{"formula": "ScAlN2", "sg": "Cm", "case": "Sr substituting for Sc (site 2 of 3), 8.33% Sr", "xc": "PBEsol", "total spin magnetic moment of the cell [μB]": 1, "largest local magnetic moment (spin contribution) [μB]": 0.456}
{"formula": "HfSTe", "sg": "P3m1", "case": "neutral S on the Te site, supercell of 27 atoms", "xc": "PBEsol", "density of states within about 0.4 eV of the Fermi energy [states/eV per atom]": 0.193}
{"formula": "(001) B1 cesium chloride surface", "case": "6.9 Å slab", "xc": "PBEsol", "remark": "doubtful", "mean nearest-neighbour distance [Å]": 3.371, "shortest interatomic contact [Å]": 3.371}
{"formula": "(101̄0) AgLiCl₂ surface", "sg": "R3̄m", "case": "5.4 Å slab", "xc": "PBEsol", "surface formation energy [J m⁻²]": 0.2}
{"formula": "TiSiO₄ (titanium orthosilicate)", "sg": "Cmmm", "case": "(100) face, 6.3 Å slab", "xc": "BLYP", "theoretical smallest direct gap [eV]": 3.310}
{"formula": "(112̄0) AlB₂P₃ surface", "sg": "P3m1", "case": "8.5 Å slab", "xc": "PET-OMAD-S+D3(BJ) (machine-learned potential)", "surface formation energy [J m⁻²]": 1.5}
{"formula": "(100) Zn₅S₂Se₂Te surface", "sg": "Imm2", "case": "8.0 Å slab", "xc": "PBEsol", "electron affinity (EA) [eV]": 3.7}
{"formula": "Cd₃ZnS₂Te₂", "sg": "Cmm2", "xc": "Stillinger-Weber (force field)", "bulk modulus [GPa]": 57}
{"formula": "(112̄0) InGaSb₂ surface", "sg": "P3m1", "case": "4.5 Å slab", "xc": "PBEsol", "IP [eV]": 5.1}
{"formula": "SnPtSe₄", "sg": "P3̄m1", "case": "substitutional Cr on the Sn site, 1 out of 4", "xc": "PET-OMat-S (machine-learned potential)", "remark": "doubtful: it includes the strain energy of another functional's geometry", "substitutional energy [eV]": -0.5}
{"formula": "InGaAsSb", "sg": "Cm", "xc": "PBEsol", "mean bond length at the As site for 4-fold coordination [Å]": 2.592}
{"formula": "calcite-type cadmium carbonate", "case": "substitutional B on the C site, doped with 25% boron", "xc": "PBE+D3(BJ)", "theoretical widest gap in the density of states around EF [eV]": 2.605, "theoretical E_gap (HOMO-LUMO) [eV]": 0.000}